[r²SCAN] Be2Sn2P3As in C2, -2.4% biaxial strain in the (001) plane: computed smallest valence-to-conduction band gap at the same k-point = 1.171 eV
[HISS] NaLi3B2F10 in C2/m, +1% biaxial strain in the (001) plane: computed smallest valence-to-conduction band gap at the same k-point = 10.84 eV, elastic strain energy = 0.614 meV/atom, direction-averaged in-plane stress σ_ip (positive for tension) = 0.874 GPa